DFT results

Crystal & Functional & Reaction entropy at 298 K and 1 bar [J/(mol K)] & Zero-point contribution to the reaction enthalpy [kJ/mol] \\
\hline
homogeneous gas reaction in which MoO(CH₃)₂Cl₂ and Al(CH₃)₃ swap ligands to yield MoO(CH₃)₃Cl and Al(CH₃)₂Cl & ωB97X-D3(BJ) & -8.2 & 4.2 \\